Computed values

Crystal	Space group	Theory	Remark	Result
Lu2In	P6_3/mmc	r2SCAN meta-GGA	without LO-TO splitting	highest optical phonon frequency at Γ 144 cm-1
LiHg2TlSe3S	Cm	HSE06 hybrid DFT	doubtful: it includes the strain energy of another functional's geometry	LiHg2TlS4–LiHg2TlSe4 mixing energy (I-42m endmembers as reference) 1.959 meV/atom
AgZnInS3	Cm	PET-OMat-S (machine-learned potential)	-	lowest zone-center optical phonon frequency (negative if imaginary) 36.92 cm-1
Mn6GaSn2Si3	Cmmm	GGA-PBEsol	-	density of states within about 0.4 eV of the Fermi energy 0.897 states/eV per atom; spin polarization P close to the Fermi level -46.56 %; largest normal-mode wavenumber at the simulation cell's Brillouin-zone center 343.9 cm-1; maximum local spin moment 1.630 μ_B